Within harmonic transition-state theory on r2SCAN+rVV10//rev-vdW-DF2, the reaction Al(CH3)3* + MoF6* → Al(CH3)3F* + MoF5* on Mo(110) (remark: the same calculation in rev-vdW-DF2 missed its lab check on barriers; only an estimate, as no saddle converged) is found to have a log10 of the reverse rate constant in s⁻¹ at 300 °C, per site at unit coverages of -1.2.

SiHCH₃* dissociation to SiCH₃* + H* at the (0001) surface of ruthenium was studied in harmonic transition-state theory on optB88-vdW//rev-vdW-DF2 (remark: the same calculation in rev-vdW-DF2 missed its lab check on barriers), where its log10 of the reverse rate constant in s⁻¹ at 300 °C, per site at unit coverages equals 11.0.

scission of surface-bound Zn(C₂H₅)Cl into surface-bound ZnCl and C₂H₅ on Rh(111) was studied in harmonic transition-state theory on rev-vdW-DF2 (remark: this method missed its lab check on barriers; only an estimate, as no saddle converged; a reactant or product has no intact minimum), where its log10 of the reverse rate constant in s⁻¹ at 300 °C, per site at unit coverages equals 7.1.

Within harmonic transition-state theory on optB88-vdW//rev-vdW-DF2, the reaction CNH* → CN* + H* on Si-terminated hexagonal MoSi2(10-11) (remark: the same calculation in rev-vdW-DF2 missed its lab check on barriers; the surface itself rearranges) is found to have a log10 of the reverse rate constant in s⁻¹ at 300 °C, per site at unit coverages of 1.3.

loss of one H atom from adsorbed SiHCl₃ to the surface, forming SiCl₃* and H*, on Si-terminated TiSi₂ (C54) (111) was studied in harmonic transition-state theory on optB88-vdW//rev-vdW-DF2 (remark: the same calculation in rev-vdW-DF2 missed its lab check on barriers; an earlier saddle may be higher; only an estimate, as no saddle converged), where its log10 of the reverse rate constant in s⁻¹ at 300 °C, per site at unit coverages equals 6.5 and its common logarithm of the reaction probability per molecule striking the surface from the gas at 300 °C equals -0.5.